Computed values

B3LYP-D4/C-PCM run on saddle point for acidic hydrolysis of the Mo-O bond in MoO2(OH)-OMoO2OH, a cluster model of MoO3, by H3O⁺ in water, 3 further explicit waters, etchant at 1 mol/L, hydrolysis; at this point: Mo-O breaks finished: magnitude of the imaginary vibrational frequency = 33 cm^-1